Formula & Symmetry & Case & Functional & Remark & Result \\
\hline
Sr$_3$MgIn(010) surface & Cmcm & 11.0 Å thick film & r2SCAN+SOC & - & near-Fermi-level density of states (DOS, window half-width ≈ 0.2 eV) 0.697 states/eV per atom \\
TaW$_4$Mo$_4$ & I4/mmm & - & DFT-PBEsol & without LO-TO splitting & highest optical phonon frequency at Γ 276 cm⁻¹ \\
Sc$_8$SiAs$_3$Te$_4$ & R$\bar{3}$m & point defect S$_{Te}$ (site 1 of 2), 1 of 8 replaced & r2SCAN+SOC & - & near-Fermi-level density of states (DOS, window half-width ≈ 0.4 eV) 0.390 states/eV per atom \\
dihafnium nitride(10$\bar{1}$0) surface & P$\bar{3}$m1 & 11.1 Å thick film & DFT-r2SCAN & - & surface energy σ 2.8 J m-2 \\